Calculated properties

We ran RPBE//rev-vdW-DF2 on SiCl₄ on the Si-terminated tetragonal WSi₂(112) surface at an initial F coverage of 14.5 atoms/nm² (1.24 nm² cell) (remark: the same calculation in rev-vdW-DF2 missed its lab check on clean surfaces; the surface itself rearranges; the layer rearranges into a lower form than its reference; the layer has a lower arrangement that the search missed; may include a further rebuilding of the surface) and found that its adsorption energy E_ads (negative = bound) is 0.18 eV and its adsorption energy relative to that on the clean surface (positive = destabilized) is -0.05 eV.
We ran LAK ΔSCF on r²SCAN geometries on an O atom (neighbours Ga at 1.83 Å (which has 4 O), Zn at 1.90 Å (4 O), Zn at 2.08 Å (4 O); 2.6 Å from the defect) at an O vacancy with one H 2.5 Å away (charge -1; as H on metal; the missing O was bonded to 1 Ga and 2 Zn; the metals nearest to the vacant site are Zn at 1.3 Å, Ga at 1.7 Å, Ga at 2.8 Å, Zn at 2.9 Å and Zn at 3.4 Å) in amorphous In-Ga-Zn oxide (In:Ga:Zn = 1:3:6) (remark: not checked against measurements; a learned potential made the glass; metals trap two of the electrons, and in HSE06 such forms are almost never as stable as charge +1; without the cell's charged background, about 0.2 eV higher per unit of positive charge) and found that its oxygen 1s core-level binding energy minus its mean value in the film without defects is -0.52 eV.